Computed values

When W substituting for Cd in Ag2CdSiS4 (Pmn21) (1 in 4) is calculated with MACE-MPA-0+D3(BJ) (machine-learned potential), the energy of substitution is 3.02 eV.

When Zr substituting for Ti in TiIr4Zn2Ga (P4/mmm) (1 in 4) is calculated with DFT-r2SCAN, the energy of substitution is 0.33 eV.

We ran GAM on a gallium dopant on a tin site (Ga_{Sn}) (site 1 of 2) in trigonal HfSn₂Pt₂S₁₀ (P3m1) (1/6 substitution) (remark: doubtful: it includes the strain energy of another functional's geometry) and found that its energy of substitution is 1.04 eV.

We ran DFT-HSE06 on Se substituting for Cl in BaH2O7Cl2 (C2/c) (1 in 4) and found that its energy of substitution is -1.70 eV.